VGe2 (space group P6222), (11-20) surface, 6.3 Å film; PBEsol; DOS within ~0.2 eV of EF 0.643 states/eV per atom